Simulation summary

| formula | space group | functional | hole mass (harmonic mean over directions) [m_e] |
|---|---|---|---|
| Ag6 Bi1 Sb1 Se6 | R3 | DFT (PBE) | 0.474 |